Simulation summary

DFT (r2SCAN) run on FeB-type SiZr finished: calculated band gap = 0.0 eV [experiment: band gap = 0 eV (B27, metallic, no gap)]
hybrid DFT (HSE06) run on AsBi3NbTa3 (Cm) finished: calculated band gap = 0.0 eV
mTASK run on Nb2S8SnTi (P-1), +3% strain along [001], no Poisson relaxation finished: calculated band gap = 0.0 eV
hybrid DFT (HSE06) run on AlGaInZr (Pmmm) finished: calculated band gap = 0.0 eV